DFT results

crystal & space group & system & functional & remark & result \\
\hline
TiZrBa$_2$O$_6$ & Amm2, orthorhombic & (001)-plane biaxial strain: +3% & HSE06 & - & calculated minimum direct band gap 4.508 eV \\
Zr$_2$N$_2$ClBr & Pmm2, orthorhombic & (001)-plane biaxial strain: -0.8% & PBE+D3(BJ) & without LO-TO splitting & ω$_{max}$(Γ) 664 cm-1 \\